ωB97M-V/SMD//B3LYP-D4 with 12 explicit outer waters gives [GaF₆]³⁻ in aqueous solution (octahedral, singlet) a total intrinsic atomic orbital (IAO) charge on the outer waters of -0.69 e.

a collision-limit estimate on ωB97M(2)//PBE0-D3(BJ) gives the gas-phase reaction InBr → In + Br (remark: not checked against measurements; spin-orbit coupling is treated only roughly) an upper limit of log10 k∞ (k∞ in s⁻¹) at 200 °C of -26.8, an upper limit of log10 k∞ (k∞ in s⁻¹) at 300 °C of -19.7 and an upper limit of log10 k∞ (k∞ in s⁻¹) at 400 °C of -14.6.

transition-state theory on optB88-vdW//r²SCAN+rVV10 predicts that the reaction C4H7O2* → C4H7O* + O* at a full inhibitor layer of butanoic acid (bound by nPrCOOH → C4H7O2* + ½ H2; 6.3 per nm²) on clean Ru(0001) (1.57 nm² cell) (remark: r2SCAN+rVV10 missed its lab check on layers' densities and losses; faster ways of decomposing weren't searched; the product can fall back, so it assumes a further step that takes 1 s; the products may lie far above their lowest places) has a log10 of the net rate per site in s⁻¹ at 150 °C, ignoring competing reactions of -12.3, a log10 of the net rate per site in s⁻¹ at 250 °C, ignoring competing reactions of -10.0, a log10 of the net rate per site in s⁻¹ at 350 °C, ignoring competing reactions of -8.4 and a log10 of the net rate per site in s⁻¹ at 450 °C, ignoring competing reactions of -7.2.

ωB97M-V/SMD//B3LYP-D4 predicts that the aqueous cleavage of the Si-C bond of Si(OH)3-C≡CH (a cluster model of a low-k film, as made or after a plasma) by water (3 further explicit waters, in pure water, associative path) (remark: this method missed its lab check) has a gas-phase electronic energy component of the Gibbs free energy of activation at 25 °C of 54.2 kJ mol⁻¹, a contribution of implicit solvation to the free energy of activation at 25 °C of -9.2 kJ mol⁻¹, a zero-point component ΔE_ZPE of the Gibbs activation energy at 25 °C of 9.9 kJ mol⁻¹, a ΔH‡_thermal (25 °C, excl. ZPE) of -4.1 kJ mol⁻¹ and an entropic contribution (−TΔS‡) to the Gibbs free energy of activation at 25 °C of 51.2 kJ mol⁻¹.

rev-vdW-DF2//PBE0-D3(BJ) predicts that the gas-phase reaction Zr(CH3O)(MeCp)2(CH3) → Zr(MeCp)2(CH3) + CH3O (remark: not checked against measurements) has a reaction enthalpy ΔrH at T = 298 K of 420.9 kJ mol⁻¹.

r2SCAN meta-GGA predicts that an O atom (bonded to 2 In and 1 Ga; 3.28 Å from the defect) at an O vacancy (charge 0; the missing O was bonded to 4 In; nearest metals In at 1.8 Å, In at 2.2 Å, In at 2.3 Å, In at 2.4 Å and Ga at 3.6 Å) in amorphous ternary oxide containing indium and gallium in a mole ratio of 3 to 1 (remark: such values missed their lab check; a learned potential made the glass) has a ¹⁷O quadrupolar coupling constant C_Q of 4.56 MHz and an electric field gradient asymmetry parameter of 0.80.

ωB97X-D3(BJ) gives the reactant complex of the gas-phase oxidative addition Rh(acac) + CH3OH → RhH(CH3O)(acac) (triplet; acac: acetylacetonate) an oxygen–hydrogen distance for the bond that the reaction cleaves of 0.97 angstrom, a Mayer bond order of the reaction's scissile O–H bond of 0.94, a d(Rh–O) for the bond formed by the reaction of 2.28 angstrom, a Mayer bond order of the Rh–O bond formed in the reaction of 0.26, a d(Rh–H) for the bond formed by the reaction of 2.51 angstrom and a Mayer bond order of the Rh–H bond formed in the reaction of 0.00.

HSE06 on r²SCAN+rVV10 geometries predicts that Gd-doped wurtzite Ga₀.₇₅Sc₀.₂₅N with Gd on 16.7% of cation sites (stress-free, one quasi-random Ga28Sc12Gd8N48 cell, lowest unconstrained path found for polarization reversal in 48 formula units) (remark: not checked against measurements) has a transition-state energy for polarization switching, relative to the initial polar state of 54.2 meV per formula unit.

r²SCAN+rVV10 with HSE06 band edges predicts that an Al-on-As substitution in monoclinic As₂Se₃ (P2₁/c, #14) (on the 4e site with 3 Se neighbours at a mean 2.42 Å) (remark: a further charge may be stable; a charge may not be stable; a lower state may be missing) has a lowest value of q among the stable charge states of -2 e.

PBEsol on rescaled r²SCAN geometries (VASP) gives interstitial helium at a (0001) single Shockley-type stacking fault, (3,1) in Zhdanov notation, in CSi (P6₃mc, #186) (4H polytype, Zhdanov numbers counted towards the Si face, charge 0) (remark: not checked against measurements) a minimum segregation energy over sites in or beside the fault (negative for attraction) of -0.009 eV.

LAK ΔSCF on r²SCAN geometries predicts that a Mo atom (bonded to 2 O at 2.10 to 2.48 Å and 7 Mo at 2.67 to 3.19 Å; in the electrode's outer plane) in a stack of Mo(110)/a-SiO₂/Mo(110) stack with 1.8 extra O atoms per nm² (remark: atoms' shifts narrowly missed their lab check; one small model of the interface; the stack has a lower, rebuilt form) has a Mo 3d5/2 core-electron binding energy (CEBE) from the Fermi level, with one-line calibration to experiment of 228.41 eV and a Mo 3d core-level shift relative to the mean binding energy inside the electrode of 0.29 eV.

ωB97M-V//ωB97X-D3(BJ) gives the gas-phase dissociative ionization e⁻ + W(CO)4(NCMe) → W(CO)3(NCMe) + CO⁺ + 2 e⁻ (NCMe: acetonitrile) (remark: not checked against measurements) a thermodynamic energy threshold E_thr at 0 K of 15.97 eV.

r²SCAN+rVV10 gives a free-standing (001) film of 3 cation layers cut from rutile (P42/mnm) TiO2 (bare, held to its symmetry) (remark: this method missed its lab check; keeps its phase only while its symmetry is held) a Δd_1,2/d_bulk (cation layers counted from the surface, average of both surfaces) of -8.5 %.

CCSD(T)//ωB97X-D3(BJ) gives gaseous MoCpH (name: (cyclopentadienyl)hydridomolybdenum) (remark: not checked against measurements) a VDE (anion) of 1.21 eV.

PBEsol ΔSCF on HSE06 geometries predicts that a Si atom (bonded to 4 Si at 2.39 to 2.61 Å; 2.4 Å from the defect's centre; 2.3 Å into the Si from the interface) at a Si vacancy with added 2 H (charge 0; 4.3 Å into the Si from the interface) in a stack of Si3N4 on Si(001) (remark: atoms' shifts narrowly missed their lab check; one small model of the interface; the frozen core made Si's shifts 12% too large in test molecules) has a BE(Si 2p) − mean BE(Si 2p inside defect-free Si) of 0.05 eV, a Si 2p binding energy shift due to initial-state effects, relative to the line averaged over the silicon interior before the defect is introduced of 0.28 eV and a Si 2p XPS shift, screening part (ref. average peak position inside defect-free silicon) of -0.23 eV.

r²SCAN molecular dynamics predicts that the recoil ejection of SiCl from the surface of p(2×2)-reconstructed Si(100) slab (initially adsorbate-free, tilted dimers) with Cl added at a surface density of 3.4 nm⁻² (kick along the outward normal to the group SiCl as a whole, which has 3 Si-Si bonds to the surface and whose Si lies 1.94 Å below the highest atom, 1.18 nm² cell at 0 K) (remark: this method missed its lab check on differences between elements' cohesive energies; the threshold for a recoil of one of its atoms alone could be quite different) has a recoil ejection threshold of 8.92 eV and a ratio of the recoil energy threshold to the removal energy with atoms held fixed of 1.47.

r2SCAN meta-GGA predicts that an O atom (bonded to 4 Zn; 2.76 Å from the defect) at an O vacancy holding one H (charge +1; as H on metal; the missing O was bonded to 1 In and 4 Zn; nearest metals Zn at 1.8 Å, Zn at 2.2 Å, In at 2.2 Å, Zn at 2.6 Å and Zn at 2.7 Å) in amorphous In-Zn oxide (In:Zn = 1:5) (remark: not checked against measurements; a learned potential made the glass; without the cell's charged background, about 0.2 eV higher per unit of positive charge; with the core hole its sign may differ) has an initial-state O 1s core-level binding energy shift relative to the O average in the defect-free film of 0.47 eV and a ΔEB(O 1s, initial state) with respect to the same site in the defect-free cell of 0.23 eV.

r2SCAN meta-GGA predicts that an O atom (bonded to 3 Ga; 3.57 Å from the defect) at interstitial H (charge -1; as a hydroxyl; nearest metals Ga at 2.4 Å, Ga at 2.5 Å, Ga at 2.5 Å, Ga at 2.6 Å and Ga at 2.7 Å) in amorphous-phase Ga₂O₃ (remark: not checked against measurements; a learned potential made the glass; metals trap two of the electrons, and in HSE06 such forms are almost never as stable as charge +1; includes a lasting rearrangement of the glass; without the cell's charged background, about 0.2 eV higher per unit of positive charge; with the core hole its sign may differ) has an initial-state O 1s core-level binding energy shift relative to the O average in the defect-free film of 0.08 eV and a ΔEB(O 1s, initial state) with respect to the same site in the defect-free cell of -0.18 eV.

r2SCAN meta-GGA predicts that substitutional P on Ni sites at the NiAl(110)/O-terminated α-quartz SiO₂(0001) coincidence interface (substituting on the most compressed Ni site, one solute atom per 1.74 nm², matched at 15:8 surface cells, rotated by 30°, SiO2 strained by 2.9% and 0.8%) (remark: not checked against measurements; an idealized interface, with no sites tried inside the SiO2; the partner has distorted; the solute relaxes over 1 Å off that site) has an E_seg relative to a substitutional site in bulk NiAl (negative if bound) of -1.72 eV.

optB88-vdW//rev-vdW-DF2 gives the reaction C2H4* → 2 CH2* on Ir(211) (remark: not checked against measurements) a ΔrE for separately adsorbed species of -0.18 eV.

r²SCAN+rVV10 predicts that an O atom (bonded to C, and to Al of the surface) of intact adsorbed COS on bare NiAl(110) (coverage 1.08 per nm²) (remark: at best metastable, as a reacted form is lower) has an O–C bond length of 1.30 angstrom, an O–Al bond length to the surface of 1.86 angstrom and a height z (z = 0 at the top heavy atom of the adsorbate-free surface) of 1.9 angstrom.

PBEsol on HSE06 geometries predicts that a vacancy on the N sublattice in sinoite (N₂OSi₂) (charge 0, spin 1/2, about C1 symmetry, nucleus: N with 3 Si at 1.71 to 1.73 Å, 1.72 Å from the atom with the most spin) (remark: a lower, rearranged state exists; the state is in doubt) has an isotropic hyperfine parameter A_iso of ¹⁴N of 17.3 MHz, a ¹⁴N anisotropic hyperfine constant b (A∥ = a + 2b) of 1.77 MHz, a ¹⁴N quadrupole coupling constant e²qQ/h of -1.92 MHz and a spin density integrated over the atom's Voronoi cell of 0.037 electrons.

LAK ΔSCF on r²SCAN geometries predicts that an Al atom (bonded to 5 O at 1.78 to 1.95 Å; 3.3 Å into the amorphous Al2O3 from the electrode's outer plane) in a stack of metal-insulator-metal stack (amorphous Al₂O₃, TaN(001) electrodes, O excess of 4.8 atoms/nm²) (remark: atoms' shifts narrowly missed their lab check; one small model of the interface; the stack has a lower, rebuilt form; the shift's zero is unsure by a few tenths of an eV; the frozen core made Al's shifts 12% off in test molecules) has an aluminum 2p binding energy minus its average over the amorphous Al₂O₃ region 3 to 5.5 Å away from the metal of -0.22 eV.

rev-vdW-DF2 predicts that CH₂CHC_ad on the CoSi(100) facet terminated by both Co and Si and already bearing SiCl at a surface density of 9.4 nm⁻² (1.17 nm² cell) (remark: this method missed its lab check on clean surfaces; the layer rearranges into a higher form than its reference, and a lower one may exist) has a formation energy ΔEf with respect to gaseous CH₄ and H₂ of 6.17 eV and a change in adsorption energy relative to the clean surface (positive = weaker binding) of 2.97 eV.